First-principles data

Q: What does ωB97M-V//ωB97X-D3(BJ) give for the gas-phase dissociation Al(MeCp)Me2 → AlMe2 + MeCp (remark: not checked against measurements)?
A: The bond dissociation energy at 0 K is 3.47 eV.

Task: estimate the CCSD(T)//ωB97X-D3(BJ) result for the gas-phase dissociative ionization e⁻ + mmp → Me2CO⁺ + CH2OMe + 2 e⁻ (parent molecule: 1-methoxy-2-methyl-2-propoxyl radical) (remark: not checked against measurements).
Answer: thermochemical onset at 0 K 9.66 eV

Task: estimate the DD-RSH-CAM result for Sn on Te's site in zinc-blende CdTe (F-43m) (remark: spin-orbit coupling matters here, and is left out; a charge may not be stable).
Answer: transition level (4+/2+) above Ev 0.23 eV, transition level (4+/2+) below Ec 1.73 eV, double acceptor level (1-/2-) above Ev 1.72 eV and double acceptor level (1-/2-) below Ec 0.25 eV

Q: What does DFT-LDA give for tetragonal (P42/nmc) ZrO2 with Ga on 3.12% of the cation sites and F on 1.56% of the anion sites (stress-free, one quasi-random Zr31GaO63F cell) (remark: not checked against measurements)?
A: The ⟨ε∞⟩ is 5.52.